First-principles data

PBEsol predicts that TaVO4 (P21/c) has a formation energy per atom of -2.69 eV atom⁻¹.